| Formula | Symmetry | Method | Remark | Total magnetic moment per atom [Bohr magnetons per atom] |
|---|---|---|---|---|
| B3As2P | I-4m2 | HSE06 | - | 0.00 |
| AgO6TeV | Cc | r²SCAN+U | - | 0.00 |
| sodium magnesium tungsten oxide Na4MgWO6 | C2 | r²SCAN | - | 0.00 |
| ZnMnSe2 | I-42d | HSE06 | - | 0.00 |
| scandium aluminum oxide Sc3AlO | Pm-3m | PBEsol | - | 0.00 |
| STe2 | C2 | r²SCAN | - | 0.00 |
| ordered Cs2SnBr1.5Cl4.5 | Cm | r²SCAN | - | 0.00 |
| holmium nickel phosphide HoNiP | P63/mmc | r²SCAN | 4f moments left out | 0.00 |
| MgCu4P2 | P42/mnm | r²SCAN | - | 0.00 |
| Sc4OsCl4 | C2/c | r²SCAN+rVV10 | - | 0.00 |
| strontium niobium oxide SrNb3O8 | Amm2 | r²SCAN | - | 0.00 |
| gold silicide Au3Si2 | R-3c | r²SCAN | - | 0.00 |
| Sc4Pt4Sb3Te | P-43m | r²SCAN | - | 0.00 |
| B2O5Si | P3121 | r²SCAN | - | 0.00 |
| holmium iron germanide Ho3Fe4Ge4 | Immm | r²SCAN | 4f moments left out | 0.00 |
| copper tantalum oxide CuTaO3 | R-3c | r²SCAN+U | - | 0.00 |
| Al3Be4C7N3Si5 | R3m | r²SCAN+rVV10 | - | 0.00 |
| BrO2Ta | Im-3 | r²SCAN | - | 0.00 |
| Mg-Tl-Bi compound MgTlBi | P4/nmm | r²SCAN+rVV10 | - | 0.00 |
| barium aluminum silicide BaAlSi | P-6m2 | vdW-DF3-opt2 | - | 0.00 |
| zavaritskite (BiFO) | - | r²SCAN+rVV10 | - | 0.00 |
| Se2Te4Zr3 | C2/m | r²SCAN+D4 | - | 0.00 |
| lanthanum gallium titanium oxide La5GaTi4O17 | Pnnm | r²SCAN | - | 0.00 |
| W-Pt compound WPt | Pmma | r²SCAN | - | 0.00 |